First-principles data

Formula & System & Method & Remark & Quadrupole coupling C_Q of ¹⁷O [MHz] & Field-gradient asymmetry η \\
\hline
amorphous indium zinc oxide with an atomic In:Zn ratio of 5:1 & O atom (bonded to 3 In and 1 Zn; 2.56 Å from the defect) at an O vacancy holding two H (charge 0; as two H on metals; the missing O was bonded to 3 In; nearest metals In at 2.0 Å, In at 2.1 Å, In at 2.2 Å, In at 3.3 Å and Zn at 3.3 Å) & r2SCAN meta-GGA & such values missed their lab check; a learned potential made the glass & -2.04 & 0.15 \\